LaPdCuZn (R3m, No. 160); SevenNet-l3i5 (machine-learned potential); lowest zone-center optical phonon frequency (negative if imaginary): 77.46 cm-1
K<sub>3</sub>BrI<sub>2</sub> (P-3m1, No. 164); GGA-PBEsol; lowest zone-center optical phonon frequency (negative if imaginary): 43.43 cm-1; ε<sub>∞</sub> (isotropic average): 2.857; directionally averaged long-wavelength refractive index: 1.690; n<sub>e</sub> − n<sub>o</sub>: -0.005
BaSr<sub>3</sub>Zn<sub>2</sub> (P4mm, No. 99), +1% uniaxial strain along [001]; r2SCAN meta-GGA; lowest zone-center optical phonon frequency (negative if imaginary): 28.95 cm-1
SrPdF<sub>6</sub> (Fm-3m, No. 225), +3% biaxial strain in the (001) plane, other dimensions held; HSE06 hybrid DFT; lowest zone-center optical phonon frequency (negative if imaginary): 34.54 cm-1